Simulation summary

We ran rev-vdW-DF2 on additional F atom adsorbed on the Al-terminated (110) surface of Al3Ta carrying 17.2 preadsorbed F per nm² (1.4 nm² of surface per periodic cell) (remark: the surface itself rearranges; the layer rearranges into a lower form than its reference; the layer has a lower arrangement that the search missed; may include a further rebuilding of the surface; the layer is metastable) and found that its closest F(ads)–Al(surf) contact is 1.83 angstrom.
When the transition state in the aqueous oxidation of the Si-H bond of SiH(GeH3)2-H (a cluster model of SiGe) by H2O2 with HCl (3 further explicit waters, etchant at 1 mol/L, its parts already together, one-step oxidation; at this point: Si-O forms, H-O forms, Si-H breaks, O-O breaks and H transfer) is calculated with ωB97M-V/SMD//B3LYP-D4 (remark: probably too high, as this functional overestimates saddles with a long O-O bond), the Si(central)–H(leaving) Wiberg index is 0.67, the intrinsic atomic orbital partial charge on the central silicon atom is 0.33 e, the IAO partial charge of the leaving hydrogen atom is -0.03 e and the Wiberg bond index of the forming Si–O bond is 0.11.
We ran harmonic transition-state theory on RPBE//rev-vdW-DF2 on the reaction TiCpCl3* + Si* → TiCpCl2* + SiCl* on Si/Ti-terminated Ti5Si3(0001) (remark: the program warned about an electronic state) and found that its base-10 logarithm of the per-site forward rate constant in s⁻¹ at 200 °C and unit coverages is -5.7, its base-10 logarithm of the per-site forward rate constant in s⁻¹ at 300 °C and unit coverages is -2.6 and its base-10 logarithm of the per-site forward rate constant in s⁻¹ at 400 °C and unit coverages is -0.4.
We ran r2SCAN+rVV10 on the reaction N-AlEt2* + NH3 + NH3 → N-AlEt(NH2)* + C2H6 + NH3 (co-reactant's ligand exchange; following N-H* + AlEt3 → N-AlEt2* + C2H6; the grafted Al is bonded to one N and two NH2 of the surface) on β-Si3N4(0001) surface with 6.0 NH2/nm² and 6.0 NH/nm² (calculated in a cell of 1.50 square nanometers) (remark: this method missed its lab check on barriers) and found that its ΔETS (vs. separated reactants) is -0.03 eV and its Ea,rev (from adsorbed products) is 1.14 eV.